NbFePt2 (space group P4/mmm), on the lattice of NbZnPt2 by PBEsol+DMFT -> largest lasting moment of a d shell in the paramagnet 1.460 μB, largest instantaneous moment of a d shell 2.250 μB, mass enhancement of the quasiparticles 2.733